DFT results

LiBa₃Ta₂O₉ [#164], neutral barium vacancy (VBa) (site 1 of 2), 30-atom cell, from the pure elements / r²SCAN / energy of formation: 10.49 eV
Ti3Ir2Ge3 [P-62m], neutral Ge vacancy, 24-atom cell / MS0 (remark: doubtful: the cell isn't fully relaxed) / D(E) averaged from about 0.4 eV below to about 0.4 eV above E_F: 0.610 states/eV per atom
Sc6Ru5Sn [C2/m], La substituting for Sc (9-fold site), 1 in 12 / MS1 (remark: doubtful: it includes the strain energy of another functional's geometry) / ΔE_sub: 1.54 eV
Ti3Mo3Ru7 [R3m], Hf substituting for Mo (next to 4 Mo and 12 Ru), 1 in 12 / HSE / ΔE_sub: -2.84 eV
Ti₃MnO₈ [#8] / r2SCAN+rVV10 / formation energy: -3.01 eV/atom
Co3PdNi [Cmcm] / GGA-PBEsol / polycrystalline longitudinal sound velocity: 5.788 km/s / shear sound speed (polycrystalline): 2.891 km/s / Debye temperature Θ_D from the average sound velocity: 429.1 K
Sr₄Ag₃AuBi₄ [#215] / BLYP / calculated bandgap: 0.00 eV
Hf2InB2 [Cmmm] / PET-MAD-S 1.6 (machine-learned potential) (remark: doubtful: it relaxed to a cell whose proportions differ from the given one's by over 8%; without LO-TO splitting) / top zone-centre optical mode: 956 cm-1
MnFe3 [P63/mmc] / GGA-PBEsol (remark: doubtful) / D(E) averaged from about 0.2 eV below to about 0.2 eV above E_F: 0.941 states/eV per atom / DOS spin polarization near E_F: -19.64 % / isotropic shear modulus μ (Hill approximation): 185.7 GPa / aggregate Young's modulus Y (VRH): 444.1 GPa / C11: 513.5 GPa / C12: 164.1 GPa
(001)-oriented NbAu₂ surface [#63], 9.6 Å film / SOGGA (remark: doubtful: the cells may differ in a second way, such as a distortion that only some of them made, so their differences needn't come from the stated change) / work function φ: 4.89 eV
CaAuAs [#187] / GGA-PBEsol / B_0: 68 GPa
NaBaHgBi [F-43m], (110) surface, 8.5 Å film / HISS+SOC / ionisation energy: 3.35 eV
MgTlO6I [P312], neutral Mg interstitial, 27-atom cell / GGA-PBEsol / calculated E_LUMO − E_HOMO: 0.000 eV
SnPd₇Te₈ [#8], far pair / rev-vdW-DF2 / D(E) averaged from about 0.4 eV below to about 0.4 eV above E_F: 0.552 states/eV per atom
MgCdZnO₃ [#115], neutral zinc-on-magnesium antisite defect (ZnMg), 48-atom cell / HSE / calculated largest eigenvalue gap in the neighborhood of the Fermi level: 2.209 eV / calculated E_LUMO − E_HOMO: 2.209 eV
(010)-oriented MgAu₃Zn₄ surface [#12], 5.5 Å film / HSE (remark: doubtful: it includes the strain energy of another functional's geometry) / surface energy: 1.10 J m⁻²
TiMn₄Sn [#216], neutral tin-on-titanium antisite defect (SnTi), 24-atom cell, from the pure elements / GGA-PBEsol / energy of formation: 2.89 eV
SrLaAs2O8 [I-4], neutral Sr interstitial, 24-atom cell, from the pure elements / HSE (remark: doubtful: it includes the strain energy of another functional's geometry) / energy of formation: -6.43 eV
ordered Hf₀.₁₂₅Ti₀.₈₇₅N [#65], neutral interstitial nitrogen (Nᵢ), 32-atom cell, from the pure elements / HSE (remark: doubtful: it includes the strain energy of another functional's geometry) / energy of formation: 3.57 eV
RbCrSe₂ [#160] / r²SCAN / cell volume per atom: 24.9 Å3/atom
SrIr₄Ga₂Ge₄, (001) slab, about 9 Å thick (on the ordered crystal's own axes) / GGA-PBEsol / lattice parameter a: 6.649 angstrom / average distance from each atom to its closest neighbor: 2.478 angstrom / thickness between the outermost atoms: 8.155 angstrom
L12 Pt3Ag [Pm-3m], Zn substituting for Pt, 1 in 24 / r2SCAN-L (remark: doubtful: it includes the strain energy of another functional's geometry) / ΔE_sub: -0.77 eV
Mg₂Pd₃Sb [#12] / GAM / D(E) averaged from about 0.4 eV below to about 0.4 eV above E_F: 0.352 states/eV per atom
PbGeP₂O₈ [#15], neutral lead-on-phosphorus antisite defect (PbP), 48-atom cell / r²SCAN / mean outward NN displacement Δr around the defect: 0.419 angstrom / maximum host-atom displacement: 0.864 angstrom
CdGa₄P₄S [#8], mercury at the gallium position (HgGa) (site 2 of 4), 1 in 12 / HSE (remark: doubtful: it includes the strain energy of another functional's geometry) / ΔE_sub: 2.40 eV
L10 NiPt [#123], germanium at the platinum position (GePt), 1 in 16 / PET-OMat-S (machine-learned potential) / ΔE_sub: -0.60 eV
K₄OBr₂ [#139], neutral interstitial hydrogen (Hᵢ), 35-atom cell, from the pure elements / GGA-PBEsol / energy of formation: -0.10 eV
Ag14GaGe [Amm2], neutral O interstitial, 32-atom cell / HSE / D(E) averaged from about 0.4 eV below to about 0.4 eV above E_F: 0.228 states/eV per atom
(001)-oriented RbSb surface [#19], 6.4 Å film / sX-LDA / ionisation energy: 2.51 eV
(010)-oriented MgCd₂S₃ surface [#36], 7.1 Å film / GGA-PBEsol / surface energy: 0.44 J m⁻²
(101̄0)-oriented FePt₂ surface [#189], 19.1 Å film / r²SCAN / surface energy: 1.89 J m⁻²
CuAlSTe [#24], nitrogen at the sulfur position (NS), 1 in 8 / PET-OMAD-S (machine-learned potential) / ΔE_sub: 0.99 eV